Dy3CuSiSe7 (space group P63) / hybrid DFT (HSE06) (remark: 4f levels left out) / theoretical band gap: 2.4 eV
V₃O₅F (space group P1̄) / hybrid DFT (HSE06) / theoretical band gap: 1.7 eV
Sc₄GeBr₆ (space group Pbam) / hybrid DFT (HSE06) / theoretical band gap: 0.0 eV
Na₂HfSi₂O₇ (space group P1̄) / hybrid DFT (HSE06) / theoretical band gap: 6.5 eV
NaBePO₄ (sodium beryllium phosphate) (space group I4̄) / hybrid DFT (HSE06) / theoretical band gap: 7.8 eV
Li₃PaGe₂Se₆ (space group C2/m) / hybrid DFT (HSE06) / theoretical band gap: 1.7 eV
scandium platinum arsenide ScPtAs (space group F4̄3m) / hybrid DFT (HSE06) / theoretical band gap: 0.0 eV
As₂SO₆ (space group P2₁2₁2) / GW (G₀W₀@r2SCAN) / theoretical band gap: 7.0 eV
Au₆InO₈Cl (space group Fm3̄m) / hybrid DFT (HSE06) / theoretical band gap: 0.0 eV
Nb2CTeSe (space group P3m1) / hybrid DFT (HSE06) / theoretical band gap: 0.0 eV
Ta₂OTe₄Br₁₀ (space group P1̄) / r2SCAN+rVV10 / theoretical band gap: 1.0 eV
PtF₄ (platinum tetrafluoride) (space group P2₁2₁2₁) / hybrid DFT (HSE06) / theoretical band gap: 3.2 eV
rubidium potassium cobalt chloride RbKCoCl₄ (space group P2₁/m) / hybrid DFT (HSE06) / theoretical band gap: 4.7 eV
LiAcPd2Ge2 (space group P-3m1) / hybrid DFT (HSE06) / theoretical band gap: 0.0 eV
Ba-Ir-Zn compound Ba₃Ir₂Zn₇ (space group I4/mmm) / DFT (r2SCAN) / theoretical band gap: 0.0 eV
Sr₄GeTe₅ (space group I4) / r2SCAN+rVV10 / theoretical band gap: 2.2 eV
La2Bi2TeSe (space group P4mm) / hybrid DFT (HSE06) / theoretical band gap: 0.0 eV
Ba-Mg-Zn compound Ba₃Mg₂Zn₃ (space group Cmcm) / DFT (r2SCAN) / theoretical band gap: 0.0 eV
potassium thallium fluoride KTl₄F₅ (space group I4/m) / hybrid DFT (HSE06) / theoretical band gap: 3.9 eV
AgCuHgSnTe₄ (space group I4̄) / hybrid DFT (HSE06) / theoretical band gap: 0.3 eV
AuAsSe₄ (space group P1̄) / hybrid DFT (HSE06) / theoretical band gap: 1.5 eV
Na₂TmWO₄(PO₄) (space group Ibca) / hybrid DFT (HSE06) (remark: 4f levels left out) / theoretical band gap: 6.5 eV
calcium manganese tantalum nitride Ca₄MnTa₃N₈ (space group R3̄m) / hybrid DFT (HSE06) / theoretical band gap: 0.0 eV
Au4Ge (space group P4/nbm) / hybrid DFT (HSE06) / theoretical band gap: 0.0 eV
Mn2Hf3S8 (space group C2/m) / hybrid DFT (HSE06) / theoretical band gap: 1.6 eV
Sr₂GeO₄ (strontium orthogermanate) (space group I4/mmm) / hybrid DFT (HSE06) / theoretical band gap: 4.6 eV
TlBi₃O₄Cl₂ (space group Amm2) / hybrid DFT (HSE06) / theoretical band gap: 2.4 eV
calcium zinc phosphide Ca₃ZnP (space group Pnma) / r2SCAN+rVV10 / theoretical band gap: 0.3 eV
calcium bismuth indium oxide CaBi₂InO₆ (space group R3) / hybrid DFT (HSE06) / theoretical band gap: 0.7 eV
thallium yttrium sulfide TlYS₂ (space group R3̄m) / GW (G₀W₀@r2SCAN) / theoretical band gap: 2.5 eV
KLi2AsO4 (space group I-42m) / hybrid DFT (HSE06) / theoretical band gap: 6.2 eV
CaCrB3O7 (space group Cmme) / r2SCAN+U / theoretical band gap: 3.0 eV